DFT results

crystal & space group & case & functional & remark & result & experimental value \\
\hline
SrIn$_3$ & Pm-3m, No. 221 & - & r²SCAN, for the best-conducting or the mean polarisation & - & E$_{pl}$ of the lowest plasmon mode (best-conducting or average polarization) 11.41 eV & - \\
Eu$_2$SnF$_6$ & I4/mmm, No. 139 & - & r²SCAN+rVV10 & the magnetic order is undecided & maximum magnetic moment on an individual atom 6.72 μ_B; μ_0M_s 1.12 T; unsigned degree of spin polarisation at E$_F$ 88 %; energy change from FM to the most stable non-FM ordering 1 meV per magnetic atom & - \\
ZnAl$_2$As$_4$ & P2$_1$, No. 4 & temperature: 300, bands: hse06, carriers: holes, doping: 19 & phonons at Γ and the response to a field (r²SCAN) & - & zero-frequency dielectric constant ε(0) given to AMSET 11.5; effective POP energy 34 meV & - \\
Na$_5$Li$_4$Ca$_3$O$_4$ & P-3m1, No. 164 & - & r²SCAN & - & ρ 1.76 g/cm^3; energy above the convex hull of competing phases 87 meV per atom; cohesion energy 3.32 eV/atom; Fermi-level density of states 0.22 per eV per atom & - \\
ordered CdI$_{0.5}$Br$_{1.5}$ & Pm, No. 6 & - & HSE06+D3 & - & calculated smallest valence-to-conduction band separation at the same k-point 3.39 eV; ρ 5.52 g/cm^3; energy above the convex hull of competing phases 7 meV per atom & - \\
Ca$_2$BeSi$_3$ & P3m1, No. 156 & - & r²SCAN & - & net spin moment 0.00 μB/atom & - \\
Li$_2$CaTiO$_4$ & I-42m, No. 121 & - & GGA-PBE & - & ρ 2.97 g/cm^3; energy above the convex hull of competing phases 2 meV per atom; cohesion energy 5.58 eV/atom & - \\
IBr3Cl2 & C2/c & no spin & rev-vdW-DF2 & - & enthalpy of formation -0.01 eV/atom & - \\
NeIr$_4$P$_{12}$ & Im-3, No. 204 & element: Ne & PBEsol, harmonic & - & one-dimensional root mean square displacement of neon atoms at 298 K (PBEsol) 0.121 angstrom & - \\
NiAs-type BaO & - & - & the Bethe-Salpeter equation (on r²SCAN's bands) & - & E$_b$^BSE (lowest singlet exciton) 0.371 eV; energy of the first bright exciton relative to the lowest singlet exciton 25 meV; E(first non-dark singlet) − E(S$_1$) 25 meV; first bright exciton's total oscillator strength 0.67 per nm³; oscillator strength f of the lowest-energy bright exciton, maximized over light polarization 2.0 per nm³; ΔE$_{ST}$ 17.5 meV & BaO (Fm-3m): exciton binding energy 56 meV, or 0.056 eV \\
Zr$_2$Si$_2$AsTe & P4/nmm, No. 129 & - & r²SCAN+rVV10 & - & net spin moment 0.00 μB/atom & - \\
CaBiI & P4/nmm, No. 129 & - & r²SCAN+rVV10 & - & volume per atom 32.3 Å3/atom & - \\